DFT results

Within DFT-LDA, ordered Si1.5Ge0.5C (Cmc2_1, no. 36) (uniaxial strain ∥ [100]: +1%) is found to have a hole mass (harmonic mean over directions) of 0.642 m_e, an energy relative to the unstrained cell of 1.220 meV/atom and a uniaxial stress, positive in tension of 3.017 GPa.
Within r²SCANh, Ni2SiO4 (Fd-3m) (-1.5% uniaxial strain along [111], other dimensions held) is found to have a magnetic moment of 0.57 μB/atom.
ideal β-cristobalite O2Si was studied in r²SCAN, where its calculated band gap equals 6.04 eV. Measurements on O2Si (phase not stated) find a band gap of 9.0 eV (indirect).
Within SCAN+rVV10, CaEuFe4Si4 (Cmmm, no. 65) is found to have a spin polarisation near the Fermi level of 2.00 % and a largest spin moment on one atom of 6.450 μB.
BeCd2HgS4 (I-42m, no. 121) was studied in HSE, where its calculated smallest direct gap equals 2.248 eV and its median energy of the optical transitions equals 6.981 eV.
Cu4ScSr2YZn4 (C2/m, no. 12) was studied in HSE, where its calculated band gap equals 0.00 eV.
Within HSE, ordered Zn0.375Cd0.625S (Pm, no. 6) is found to have a calculated band gap of 2.43 eV.
Within HSE, Ag4SeF2 (P2/m) (remark: doubtful: it includes the strain energy of another functional's geometry) is found to have an energy relative to the I4/mmm structure of 0.80 meV/atom.
Within r²SCAN, CdMnSe2 (Cm, no. 8) ((001) in-plane biaxial strain of +0.8%) is found to have an electron effective mass of 0.17 m_e.
Ni6Rh3TaV2 (C2/m, no. 12) was studied in r²SCAN+SOC, where its calculated band gap equals 0.00 eV.
Within GW (G0W0 from r²SCAN), Ag7Zr6F31 (R-3) is found to have a calculated smallest direct gap of 5.861 eV.
Within r²SCAN, V6Cr5Tl (Immm) is found to have a density of 8.148 g/cm³, a mean distance to the nearest neighbour of 2.468 Å, a lattice constant a of 4.212 Å, a lattice constant b of 5.999 Å, a lattice constant c of 12.42 Å and a mean distance from the Tl site to its 14 nearest neighbours of 2.813 Å.